We ran PET-OMat-S+D3(BJ) (machine-learned potential) on Y₂InN₃ [Immm, no. 71] and found that its formation energy is -1.2 eV/atom.
We ran DFT-LDA on Zr₂AgIn [P4mm, no. 99] and found that its formation energy is -0.1 eV/atom.